DFT results

We ran HSE on a CsTiSeS2(100) slab (P-1) (21.5 Å thick film) and found that its electron affinity is 3.7 eV.

We ran HSE on neutral Ga_Hf in Hf2MoGa5 (I4/mmm) (relative to the pure elements, supercell of 32 atoms) (remark: doubtful: it includes the strain energy of another functional's geometry) and found that its formation energy is 1.8 eV.

When Al (R-3m) is calculated with HISS, the density of states within about 0.2 eV of the Fermi level is 0.347 states/eV per atom and the mean Fermi velocity is 14.33 10⁵ m/s.

When Ta_Mo in W6Mo (Fmmm) (14.3% Ta doping) is calculated with r²SCAN, the lattice constant a is 3.170 Å, the lattice constant b is 4.479 Å, the lattice constant c is 31.37 Å, the mean distance from the doped site to its 8 nearest neighbours is 2.761 Å and the change in volume per atom is 0.196 %.